Crystal; Space group; Case; Functional; Work function [eV]
Fe2Al9; No. 14; (111)-oriented surface, Al-terminated, with Al and 2 Al beneath; r2SCAN; 4.1
TiCuSi; No. 62; (100)-oriented surface, Ti-terminated, with Cu beneath; r2SCAN; 2.9
La4Ni3O10; No. 64; (110)-oriented surface, O-terminated, with Ni, half a layer of O and LaO beneath; r2SCAN; 4.7
TiNb4; No. 69; (001)-oriented surface, Ti-terminated, with Nb beneath; r2SCAN; 4.2
MoAs2; C2/m; (001) surface, ending in As over Mo; r2SCAN; 5.1
cattierite (CoS2); -; (210)-oriented surface, S-terminated, with S and Co beneath; r2SCAN; 5.4
BaTa4O6; No. 123; (101)-oriented surface, TaO2-terminated, with BaTa beneath; r2SCAN; 2.9
Pb2Bi2Te5; P-3m1; (10-11) surface, ending in half a plane of Te over Te and Te; r²SCAN+rVV10; 4.7